tetragonal (P42/nmc) HfO2, clamped to the polar phase's (011) plane at 0% biaxial strain, in its own lowest orientation / PBEsol (remark: not checked against measurements) / direction-averaged optical permittivity: 5.16
t-ZrO2:Al (P42/nmc) with 6.25% Al on the cation sublattice and 1.56% charge-compensating V_O on the O sublattice, ε_xx = ε_yy = +1% referred to the polar phase's (001) plane, this phase's own lowest-energy orientation, one SQS realization, Zr30Al2O63 / r²SCAN+rVV10 (remark: not checked against measurements; the tetragonal cell is distorted, and is tetragonal only on average) / direction-averaged optical permittivity: 4.89